Crystal; Symmetry; System; Theory; Remark; Result
ordered SrBr₀.₅Cl₁.₅; P-4m2; -; LDA; -; "longitudinal speed of sound in a polycrystal 4.119 km/s; transverse speed of sound in a polycrystal 1.991 km/s; elastic Debye temperature 221.0 K"
S₃Ti₂; R-3m; -; LDA; -; density of states within about 0.2 eV of the Fermi level 0.408 states/eV per atom
Pb₄Se₂SnTe₃; R3m; -; AM05; -; computed band gap 0.34 eV
ScCu2YO4; P-3m1; -; r2SCAN+D3(BJ)-ATM; -; static dielectric constant 12.5
GeN₄Y₂Zn; I-4; on the lattice of Sc2ZnGeN4; HSE06; -; computed band gap 3.71 eV
ordered Sn₀.₇₅Si₀.₂₅O₂; R-3; -; r2SCAN; -; "lattice constant a 6.885 Å; lattice constant c 8.792 Å; density 7.069 g/cm³; mean distance to the nearest neighbour 1.900 Å"
BiLaO₆Ra₂; C2/m; -; r2SCAN; -; formation energy -2.55 eV/atom
R-Nb₂O₅; -; +3.6% shear strain between [010] and [001]; r2SCAN; doubtful: two programs disagree under PBEsol; "mean distance to the nearest neighbour 1.853 Å; shortest distance from O to its first shell of neighbours 1.774 Å"
AlAuNiZr; P-3m1; -; LDA; -; density of states within about 0.2 eV of the Fermi level 0.494 states/eV per atom
AlCuTa₂; I4/mmm; -; HSE06; doubtful: it includes the strain energy of another functional's geometry; formation energy -0.11 eV/atom
Se₂SnSr; Cm; -; r2SCAN; -; computed band gap 0.67 eV
BaF₆Fr₂Sr; Fm-3m; -; PET-MAD-S 1.6 (machine-learned potential); -; highest zone-centre vibration of the computed cell 418.5 cm⁻¹
Ag₄Al₃; Immm; -2% biaxial strain in the (001) plane; EAM (force field); doubtful: it relaxed to a cell whose proportions differ from the given one's by over 8%; "energy relative to the unstrained cell 6.776 meV/atom; mean in-plane stress, positive in tension -3.275 GPa"
ordered Ba₀.₅Ca₀.₅F₂; Cmc2₁; -; vdW-DF-C09; doubtful: it includes the strain energy of another functional's geometry; formation energy -4.10 eV/atom
Ag₃In₂La; Cmmm; -; HSE06; -; computed band gap 0.00 eV
ordered Hf₀.₂₅Zr₀.₇₅O₂; P1; -; r2SCAN+D3(BJ); -; "mean electronic relative permittivity 4.777; long-wavelength refractive index (mean over directions) 2.186"
Cu₂In₂YZr; P-6m2; -; SOGGA11; -; volume 21.9 Å³/atom
Au₂EuP₂Sr; Imm2; -; PET-OMat-S (machine-learned potential); without LO-TO splitting; highest zone-center phonon frequency 293 cm-1
SeTiY; P4/nmm; -; rSCAN; doubtful: it includes the strain energy of another functional's geometry; formation energy -1.20 eV/atom
IrTi₅; P4/mmm; -; PET-OMAD-S (machine-learned potential); -; lowest optical phonon at the zone centre (negative if imaginary) 100.2 cm⁻¹
CPb₈Si₇; R3m; -; PBEsol; -; volume 28.1 Å³/atom
AlGa₂InO₆; Cm; -; PBEsol; -; volume 11.1 Å³/atom
IN₃Rb₂; P4/mbm; -; PBEsol; -; static dielectric constant 6.6
MgNb₂Ru₃; P4/mmm; -; PET-OMat-S (machine-learned potential); -; "elastic constant C44 71.26 GPa; Poisson's ratio (Hill average) 0.274; longitudinal speed of sound in a polycrystal 5.591 km/s; transverse speed of sound in a polycrystal 3.119 km/s; elastic Debye temperature 410.4 K"